First-principles data

r2SCAN+rVV10 run on RbNbSBr4 (#5) finished: splitting of the top two valence bands = 0.02 eV
r2SCAN+rVV10 run on KCdSeF (P63mc) finished: splitting of the top two valence bands = 0.00 eV
r2SCAN+rVV10 run on C22H26CdCl2N6O12 (P-1) finished: splitting of the top two valence bands = 0.01 eV
r²SCAN run on FrY(SeO4)2 (#147) finished: splitting of the top two valence bands = 0.00 eV